Calculated properties

When rhombohedral Sn1 Zn5 (R32, No. 155) is calculated with PET-OMAD-S (machine-learned potential), the min. optical phonon freq. at Γ (imag. as negative) is -25.66 cm⁻¹.
When orthorhombic In1 Se1 (Pnnm, No. 58) (lattice parameters set to InS values) is calculated with DFT-PBEsol, the min. optical phonon freq. at Γ (imag. as negative) is 26.90 cm⁻¹.
We ran DFT-PBEsol on YB6 (Pm-3m) and found that its min. optical phonon freq. at Γ (imag. as negative) is 105.9 cm⁻¹.
We ran DFT-PBE on wurtzite InAs (biaxial ε_∥ = -2%, (0001) plane) and found that its min. optical phonon freq. at Γ (imag. as negative) is 37.31 cm⁻¹.
We ran PBE+D3(BJ) on Al2AsP (P-4m2) (-3% uniaxial strain along [001]) and found that its min. optical phonon freq. at Γ (imag. as negative) is 113.2 cm⁻¹.
We ran PET-MAD-S 1.6+D3(BJ) (machine-learned potential) on Al4P3As (Pm) and found that its min. optical phonon freq. at Γ (imag. as negative) is 89.85 cm⁻¹.
When cubic TiH2 is calculated with MACE-MPA-0 (machine-learned potential), the min. optical phonon freq. at Γ (imag. as negative) is 1049 cm⁻¹.
When rutile SnO2 (biaxial ε_∥ = +2%, (110) plane) is calculated with DFT-PBEsol, the min. optical phonon freq. at Γ (imag. as negative) is 122.7 cm⁻¹.